Computed values

crystal & symmetry & system & measured & method & result \\
\hline
KNiPS4 & P42/mnm & - & - & r2SCAN & cell parameter a 8.280 Å; lattice constant c 10.83 Å \\
Na3As-type Na3Sb & - & - & a = 5.355, c = 9.496 Å (Na3As type) & PBEsol & cell parameter a 5.308 Å; lattice constant c 9.437 Å \\
(001)-oriented ordered Zr0.5Ti0.5O2 surface & C2/m & 14.4 Å thick & - & LDA & ionization energy 6.25 eV \\
FePtPdNi & Pmmm & - & - & r2SCAN & near-Fermi-level density of states (DOS, window half-width ≈ 0.4 eV) 0.655 states/eV per atom; spin polarization ratio near the Fermi energy -57.54 %; max. atomic spin moment ms 3.435 Bohr magnetons \\
ZrMo2O8 & P-3m1 & sheet, 1 layer & - & vdW-DF-cx & CBM depth below vacuum 5.63 eV \\
(010)-oriented Tl2BiSbSe4 surface & C2/m & 8.4 Å thick & - & LDA & CBM depth below vacuum 3.82 eV \\
LaTaO4 & Cmc21 & chlorine dopant on an oxygen site (Cl_O) (site 2 of 4), 1-in-16 replacement & - & PBE & computed max. energy gap near EF 3.231 eV; computed ε(lowest unoccupied) − ε(highest occupied) 0.000 eV \\
(100)-oriented RuC2 surface & Pmmn & 6.4 Å thick & - & PET-MAD-S 1.6 (machine-learned potential) & surface formation energy 3.21 J/m² \\
CoFe & P21/m & (010) surface, 10.0 Å film & - & PBE & magnetic moment per atom 2.26 μ_B/atom \\
PtGe2 & Pnnm & - & - & r2SCAN & near-Fermi-level density of states (DOS, window half-width ≈ 0.4 eV) 0.369 states/eV per atom \\
O3-type NaCrS2 & - & neutral vacancy on the sodium sublattice (V_Na), 28 atoms per supercell, pure elements as reference & - & PBEsol & E_form 2.07 eV \\
W2C & P-31m & neutral H interstitial, 27-atom cell & - & r2SCAN & maximum atomic displacement in the host lattice 0.042 Å \\